Simulation summary

RPBE-D3//r²SCAN+rVV10 gives (benzene)(1,3-cyclohexadiene)ruthenium adsorbed on amorphous SiO2 with 4.1 F per nm² (coverage 0.69 per nm², intact) (remark: not checked against measurements; one small patch, and a learned potential made the glass; the surface is metastable, as it has a lower form) an adsorption energy (negative if bound) of -0.64 eV.